hexagonal gallium nitride, Cd(Ga)–Mg(Ga), charge 0, spin 1, about Cs symmetry, nucleus: Ga with 4 N at 1.93 to 1.96 Å, 5.2 Å from the atom with the most spin by r2SCAN on HSE06 geometries -> quadrupole coupling eQVzz/h of ⁶⁹Ga 7.48 MHz, net spin on the atom (in its Voronoi cell) -0.002 electrons